Simulation summary

compound, space group, case, functional, remark, result
monoclinic Cd4 S1 Se2 Te1, C2/m, -, PET-OMAD-S (machine-learned potential), -, lowest ω_opt(Γ) (< 0 if imaginary) 32.85 1/cm
tetragonal Cu3Zn intermetallic, I4/mmm, -, DFT (PBEsol), -, "electronic density of states near the Fermi level (within about 0.2 eV) 0.288 states/eV per atom; average band velocity magnitude at E_F 11.31 10⁵ m/s; direction-averaged ω_p 9.319 eV; ħω_p,ab 9.204 eV; bare c-axis plasma frequency ω_p,c 9.544 eV; directionally averaged resistivity–mean free path product 6.563 10⁻¹⁶ Ω m²"
rhombohedral Pd3InSnSe2 (palladium indium tin selenide), R-3m, -, DFT (r2SCAN), -, E_f -0.45 eV atom⁻¹
In3Ga2Tl2P7, R3m, -, hybrid DFT (HSE06), -, volume 24.6 Å3/atom
tetragonal Mg2Y2AgAu3 intermetallic, I4mm, -, HSE12s, -, electronic density of states near the Fermi level (within about 0.2 eV) 0.483 states/eV per atom
rhombohedral Al3 As3 Ga4 N4, R3m, -, HISS, -, theoretical band gap 0.00 eV
tetragonal ScAgAu intermetallic, I4mm, -, PET-OMat-S (machine-learned potential), without LO-TO splitting, highest optical phonon frequency at Γ 211 1/cm
monoclinic Hg2 Mn1 S2 Se2 Zn1, Cm, -, PET-OMat-S (machine-learned potential), not the ground state, volume 25.5 Å3/atom
monoclinic Ca2 O3 S3, C2, -, DFT (PBEsol), -, hole effective mass (harmonic mean over directions) 0.793 mₑ; ω_max(Γ) of the simulation cell 779.6 1/cm
orthorhombic CuNiCrS4 (copper nickel chromium sulfide), I222, -, rVV10, -, E_f -0.53 eV atom⁻¹
monoclinic Ag1 In1 O8 Se2, C2/m, -, DFT (r2SCAN), -, "lowest ω_opt(Γ) (< 0 if imaginary) 40.42 1/cm; orientation-averaged phonon thermal conductivity at 300 K 1.115 W m⁻¹ K⁻¹; κ_l,avg (300 K, no isotope scattering) 1.116 W m⁻¹ K⁻¹"
orthorhombic Na4PdPtH4 (sodium palladium platinum hydride), Cmmm, -, DFT (PBEsol), -, θ_D^el 254.4 K
Sc4IrAu, P4/mmm, on the lattice of Ti4IrAu, DFT (PBEsol), without LO-TO splitting, highest optical phonon frequency at Γ 350 1/cm
PtAsS, Pmn21, -, DFT (LDA), -, E_f -0.47 eV atom⁻¹
trigonal Au2 Ba1 Mg1 O8 V2, P-3, -, PET-OMAD-S (machine-learned potential), -, volume 13.5 Å3/atom
monoclinic WPt5 intermetallic, P2/m, -, DFT (r2SCAN), -, electronic density of states near the Fermi level (within about 0.4 eV) 0.832 states/eV per atom